First-principles data

Compound; Space group; Case; Functional; Computed electronic band gap [eV]
S2SeTeZn4; P-4m2; 2:2 superlattice; HSE06@PBE; 1.78
AgCl2Na; P4/mmm; 1:1 superlattice; r²SCAN+D3(BJ); 1.90